ωB97M-V/SMD//B3LYP-D4 predicts that aqueous Si-N acid hydrolysis of Si(NH2)3-NH2 (SiN cluster model) with H3O⁺ (explicit solvation by 2 further H2O, 1 mol dm⁻³ etchant, associative mechanism as an alternative to the lowest route found) (remark: this method missed its lab check; ωB97M-V's Si-N barriers are far below those from measured etch rates) has an activation free energy at 25 °C (largest rise from the reactants or any earlier minimum) of 34.6 kJ mol⁻¹.

r²SCAN molecular dynamics gives the recoil ejection of SiF2(OH) from the surface of HF-dosed α-cristobalite SiO2(101) (3.7 nm⁻² HF on a surface with 4.9 nm⁻² F) (13.49 eV center-of-mass recoil of SiF2(OH) along the outward normal, with its Si atom 1.03 Å below the highest atom and 1 Si-O bond to the substrate, cell area 1.63 nm², T = 0 K, one trajectory) a maximum attractive force on the departing SiF2(OH) of 5.35 eV/Å, a vertical displacement of SiF2(OH) at maximum force of 0.560 Å, an ejection angle from the surface normal as the SiF2(OH) clears the surface of 26 °, a translational kinetic energy of SiF2(OH) parallel to the surface at the moment of escape of 0.19 eV, a kinetic part of the SiF2(OH) rovibrational energy at escape of 0.44 eV and a total kinetic energy of the slab atoms at the moment the SiF2(OH) comes clear of 1.11 eV.

r²SCAN on HSE06 geometries predicts that Si replacing Hf neighboring Sc replacing Hf (SiHf–ScHf) in ferroelectric orthorhombic hafnium oxide (charge 0, spin 1/2, about C1 symmetry, nucleus: Sc with 7 O at 2.03 to 2.57 Å, part of the defect, 2.57 Å from the atom with the most spin) (remark: a lower, rearranged state exists; the electron may be partly the host's own) has a net spin within the atom's Voronoi cell of -0.002 electrons.

harmonic transition-state theory on optB88-vdW//rev-vdW-DF2 predicts that Si3H8* → SiH3SiHSiH3* + H* on the Si-terminated NiSi2(111) surface with 5.2 CH2CHCH2/nm² preadsorbed (slab cell with a surface area of 1.15 nm²) (remark: the same calculation in rev-vdW-DF2 missed its lab check on clean surfaces' barriers; the layer has a lower arrangement that the search missed; the surface itself rearranges; the layer rearranges into a lower form than its reference; the search may have missed a lower arrangement of the layer; the barrier may be too low, as DFT didn't follow the whole path) has a decadic logarithm of the reactive sticking coefficient at 300 °C in the absence of blocking by the layer of -12.6.

DD-PBE0 on HSE06 geometries gives Cr replacing Al (CrAl) in wurtzite aluminum nitride [P63mc] (charge 0, spin 3/2, about Cs symmetry, nucleus: Al with 4 N at 1.85 to 1.90 Å, 3.15 Å from the atom with the most spin, mean of 2 alike) (remark: the isotropic part lacks core polarization) a ²⁷Al isotropic hyperfine coupling constant of 4.92 MHz and a ²⁷Al dipolar hyperfine coupling b (A_∥ = a_iso + 2b) of 0.55 MHz.

r2SCAN predicts that Mg on In's site next to N on P's site in zinc-blende InP [F-43m] (charge -1, C3v symmetry, local vibrational mode: the 2nd highest of 4, 2-fold degenerate) has a mode kinetic energy fraction on the defect N of 0.94.

harmonic transition-state theory on rev-vdW-DF2 predicts that CH2C(C)O* dissociating to CH2CC* + O* on Al/Cu-terminated η2-CuAl(001) (b < c < a) (remark: this method missed its lab check on barriers; the surface itself rearranges) has a log10(k_1/s⁻¹), forward step, T = 200 °C of 0.7, a log10(k_1/s⁻¹), forward step, T = 300 °C of 2.9, a log10(k_1/s⁻¹), forward step, T = 400 °C of 4.5 and a base-10 logarithm of the per-site reverse rate constant in s⁻¹ at 300 °C and unit coverages of 1.6.

rev-vdW-DF2 predicts that C2H5 on the hfac-covered Rh(111) surface (1.3 hfac nm⁻²) (1.57 nm² cell, hfac: hexafluoroacetylacetonate) (remark: this method missed its lab check on clean surfaces) has a formation energy referenced to gas-phase CH4 and H2 of 0.77 eV.

r2SCAN predicts that an ordered substitutional alloy with Ga occupying 1/16 of the Ru sites in ruthenium [P63/mmc] (neutral Ru15Ga supercell, space group P-6m2, uniaxial tension along [0001], all other stress components relaxed) (remark: run without spin, though a magnetic state lies lower at the highest stress) has a transverse strain ε_[2-1-10] under an applied tensile strain of 15% of -2.9 % and a transverse strain ε_[2-1-10] under an applied tensile strain of 17.5% of -3.3 %.

r²SCAN ΔSCF on r²SCAN+rVV10 geometries gives a Cl atom (bonded to Si, and to Zr of the surface; one of 2 alike) of intact adsorbed SiCl4 on hydroxyl-covered monoclinic ZrO2(-111) with a bridging OH density of 4.5 × 10¹⁴ cm⁻² (θ = 0.75 nm⁻²) (remark: its lab check passed, but had no case like this; partly dissociated, with a bond stretched by over 18%; a bond of the surface opens) a BE(Cl 2p3/2) relative to E_vac of the surface prior to adsorption (single-line experimental calibration) of 203.27 eV.

r2SCAN predicts that an O atom (bonded to 1 Ga and 3 Zn; 2.84 Å from the defect) at interstitial H (charge -1; as a hydroxyl; nearest metals Zn at 2.3 Å, Zn at 2.4 Å, Zn at 2.5 Å, Ga at 2.5 Å and Zn at 2.7 Å) in amorphous Ga-Zn-O with Ga:Zn = 1:5 (remark: such values missed their lab check; a learned potential made the glass; metals trap two of the electrons, and in HSE06 such forms are almost never as stable as charge +1; includes a lasting rearrangement of the glass) has a ¹⁷O QCC (C_Q) of -2.66 MHz and a quadrupolar asymmetry of 0.41.

r²SCAN with HSE06 band edges gives Ir replacing Al (IrAl) in ordered In0.25Al0.75P [P-43m] (ordered alloy) (remark: spin-orbit coupling matters here, and is left out; less sure for a partly filled d or f shell; a charge may not be stable; the host's gap may be too narrow) a (-1/-2) level relative to the valence band maximum of 2.22 eV and a (-1/-2) level's depth below the conduction band minimum of 0.18 eV.

r²SCAN+rVV10//rev-vdW-DF2 gives the CF3C(O)CO adsorbate on Ir(100) (remark: the same calculation in rev-vdW-DF2 missed its lab check) a formation energy referenced to gas-phase H2O, CH4, HF and H2 of 5.50 eV.

HSE06 gives an O monovacancy neighboring Mg replacing Al (VO–MgAl) in sapphire (alumina) (total magnetic moment 0 μB for q = +1 and 1 μB for q = 0) (remark: such values missed their lab check) an emission linewidth at 0 K for electron capture by the +1 charge state of 0.76 eV and a PL FWHM (0 K, hole capture, initial charge 0) of 0.76 eV.

r²SCAN+rVV10 gives a surface Zn atom (bonded to 3 O, and to O of the adsorbate; level with the adsorbate-free surface's top heavy atom) beside intact adsorbed MeOH on wurtzite (B4) ZnO with a bare (10-10) surface (θ = 0.75 nm⁻²) a min. Zn-O bond distance of 1.87 Å, a max. Zn-O bond distance of 2.00 Å and a bond length between surface Zn and adsorbate O of 2.03 Å.

PBEsol on rescaled r²SCAN geometries gives a freestanding 1.32-nm-thick (0001)-oriented thin film of niobium disilicide [P6222] (6-layer slab at 300 K, current in the [11-20] direction) (remark: not checked against measurements) a Sharvin conductance per width G_Sh/W at a Fermi-level offset of -0.2 eV of 8.15 G₀/nm, a Sharvin conductance per width G_Sh/W at a Fermi-level offset of -0.1 eV of 8.52 G₀/nm, a Sharvin conductance per width G_Sh/W at a Fermi-level offset of +0.1 eV of 7.73 G₀/nm and a Sharvin conductance per width G_Sh/W at a Fermi-level offset of +0.2 eV of 8.03 G₀/nm.

transition-state theory on HSE06-D3(BJ)//r²SCAN+rVV10 gives the reaction O-H* + Ta(NMe2)5 → O-Ta(NMe2)4* + HNMe2 (first ligand exchange) on hydroxylated β-Ga2O3(010) surface (5.8 terminal OH nm⁻², 5.8 bridging OH nm⁻²) (in-plane supercell area 1.37 nm²) (remark: r2SCAN+rVV10 missed its lab check on barriers) a log10 k_ads→TS (k in s⁻¹) at 100 °C of 7.0, a log10 k_ads→TS (k in s⁻¹) at 200 °C of 8.0, a log10 k_ads→TS (k in s⁻¹) at 300 °C of 8.7 and a log10 k_ads→TS (k in s⁻¹) at 400 °C of 9.2.

harmonic transition-state theory on rev-vdW-DF2 gives the elementary step CHC(O)CHCC* → CHCCHCC* + O* at the Al/Ru-terminated (110) surface of RuAl (remark: this method missed its lab check on barriers) a log10(k_1/s⁻¹), forward step, T = 200 °C of 6.5, a log10(k_1/s⁻¹), forward step, T = 300 °C of 7.8, a log10(k_1/s⁻¹), forward step, T = 400 °C of 8.6 and a base-10 logarithm of the per-site reverse rate constant in s⁻¹ at 300 °C and unit coverages of -1.1.

r²SCAN+rVV10 predicts that a C atom (bonded to 3 C) of intact adsorbed (1,3-cyclohexadiene)(methylcyclopentadienyl)iridium on clean Cu(111) (θ = 0.67 nm⁻²) (remark: partly dissociated, with a bond stretched by over 18%) has a shortest C–C bond of 1.39 Å, a longest C–C bond length of 1.49 Å and a Δz above the uppermost heavy atom of the adsorbate-free surface of 2.6 Å.

r²SCAN+rVV10 gives CO2 adsorbed on the clean GaN(10-10) surface (adsorbed without dissociation, 1.01/nm²) an energy cost of deforming the surface to its adsorbed geometry of 1.26 eV, an adsorbate contribution to the deformation energy of 2.80 eV, a ΔE_int of the deformed adsorbate and slab of -5.88 eV, a nonlocal dispersion contribution to the adsorption energy of -0.22 eV, a ΔE_ZPE on adsorption of 0.05 eV and a maximum adsorbate vibrational wavenumber (harmonic approximation) of 1520 cm⁻¹.

r²SCAN with semicore states gives an O atom (bonded to 2 In and 2 Ga at 1.83 to 2.22 Å) in amorphous phase of In-Ga-Zn-O with 3:2:1 cation stoichiometry (pristine, quenched model 5) (remark: such values missed their lab check; a learned potential made the glass) a ¹⁷O QCC (C_Q) of -3.01 MHz.

rev-vdW-DF2 gives solid Hf(C15H39N4Si3)(NHtBu) (C15H39N4Si3 has SMILES C[Si](C)(C)[N-]CCN(CC[N-][Si](C)(C)C)CC[N-][Si](C)(C)C) (molecular crystal, space group Cc, 2 formula units per primitive cell, hypothetical packing copied from the Zr analogue, an ordered model of a disordered crystal) (remark: this method missed its lab check on differences between like compounds) a ΔZPE of sublimation of -0.6 kJ mol⁻¹.

optB88-vdW//rev-vdW-DF2 predicts that SiHCl2 adsorbed on Si-terminated PtSi(011) (axes b < a < c) precovered with 3.8 CH2CHCH2 per nm² (slab cell with a surface area of 1.58 nm²) (remark: the same calculation in rev-vdW-DF2 missed its lab check on clean surfaces) has a ΔE_f (vs. HCl(g), SiH4(g), H2(g)) of -2.62 eV and a shift in adsorption energy vs. the clean surface (positive if weaker) of 0.11 eV.

r2SCAN predicts that potassium tantalate [Pm-3m] (cubic perovskite, uniaxial tension along [100], lateral stresses relaxed) (remark: on a k-mesh that may miss the band edges) has a calculated band gap at 0% tensile strain of 2.62 eV.

r²SCAN-D4/SMD//B3LYP-D4 predicts that Si–Ge bond cleavage in SiH(GeH3)(OH)-GeH3 (a cluster model of SiGe) by HF together with H3O⁺ in aqueous solution (with 3 extra water molecules treated explicitly, 1 mol L⁻¹ preassembled etchant, via an associative pathway) (remark: this method missed its lab check; ωB97M-V's barriers for Ge and SiGe are far above those from measured etch rates) has an activation free energy at 25 °C (largest rise from the reactants or any earlier minimum) of 93.5 kJ mol⁻¹ and a log₁₀(k_TST/s⁻¹) per bond (25 °C, [preassociated etchant] = 1 M) of -3.6.

PBEsol on r²SCAN geometries predicts that Cr replacing Sc (CrSc) in AlSc [Pm-3m] (chemical potentials bounded by the elemental phases or spontaneous vacancy formation, competing compounds not considered) (remark: not checked against measurements) has a defect formation energy of dissolved Cr, Sc-rich chemical potentials, bulk Cr reference of 1.66 eV and a defect formation energy of dissolved Cr, Al-rich chemical potentials, bulk Cr reference of 0.72 eV.

HISS gives the •Ga≡N3 defect near the HfO2/GaN(0001) interface (0.7 Å into the GaN from interface 1, the Ga face, (0001), of GaN against HfO2, total charge 0, reaction: Ga-H → bare Ga + H on a nearby anion) (remark: one path at one site in one model; the products have a lower arrangement; not checked against measurements) a reverse activation energy of 0.24 eV and an energy difference between final and initial states, E_f − E_i of 2.30 eV.

r²SCAN ΔSCF on HSE06 geometries gives a Ge atom (bonded to 3 Si at 2.38 to 2.42 Å and 1 Ge at 2.43 Å; 3.8 Å from the defect's centre; 0.7 Å into the Si0.5Ge0.5 from the interface) at a Ge vacancy (charge -1; spin moment 1 μB; 3.5 Å into the Si0.5Ge0.5 from the interface) in a stack of pseudomorphic Si0.5Ge0.5 on Si(001) (remark: atoms' shifts narrowly missed their lab check; one small model of the interface; the mean of any spin-split line) a Ge 2p core-level shift relative to the same atom in the defect-free structure of -0.33 eV.

HSE06 gives interstitial Si neighboring substitutional Au (Si(i)–Au(Si)) in diamond cubic silicon (N↑ − N↓ equivalent to 1 μB at q = 0 and 0 μB at q = -1, higher-lying local minimum at q = 0) (remark: it has rearranged away from the named sites; one charge is never the lowest (negative U)) a (0/-1) level relative to the valence band maximum of 0.64 eV and a (0/-1) level's depth below the conduction band minimum of 0.50 eV.

RPBE//rev-vdW-DF2 predicts that CH3OH* → CH2OH* + H* on Mo(321) precovered with 2.7 CH2CHCH2/nm² (slab cell with a surface area of 1.11 nm²) (remark: the layer rearranges into a higher form than its reference, and a lower one may exist) has an E_a,rev (from separately adsorbed products) of 1.28 eV and a transition-state destabilization relative to the clean surface, both energies referenced to the gas (positive = less stable) of 0.75 eV.

ωB97M-V/SMD//B3LYP-D4 gives the reaction of H3PO4 with MoO2(OH)–OMoO2OH (model compound for MoO3) that cleaves the Mo–O linkage in aqueous solution (explicit solvation by 2 further H2O, 1 mol dm⁻³ etchant, mechanism in which the metal first coordinates the new ligand) (remark: this method missed its lab check; a lower path may exist; the metal has fewer neighbors than in many solids, so may react far more easily than its film; the metal may hold too few waters; ωB97M-V's barriers on metals are below measured ones; forms with a further bridge, which can be much lower, were left out) an activation free energy at 25 °C (largest rise from the reactants or any earlier minimum) of 34.6 kJ mol⁻¹ and a lg(k/s⁻¹) per bond from Eyring theory at 25 °C and c(etchant) = 1 mol/L of 6.7.

HSE06 gives interstitial O near the interface of amorphous HfO2 on amorphous InGaZn4O7 (1.6 Å into the amorphous HfO2 from interface 2, bonded to 1 O at charge +2, bonded to 1 Hf + 1 In + 2 Zn at charge -2) (remark: one site in one model; a metastable level; the defect moves or rebonds away from this site; its depth differs with its charge; this method missed its lab check) a (+1/-2) charge transition level above the a-InGaZn4O7 VBM of 1.95 eV, a (0/-1) charge transition level above the a-InGaZn4O7 VBM of 1.90 eV, a trap level (0/-1) below E_C of a-InGaZn4O7 of 0.57 eV, a (0/-1) charge transition level above the a-HfO2 VBM of 1.87 eV and a trap level (0/-1) below E_C of a-HfO2 of 3.68 eV.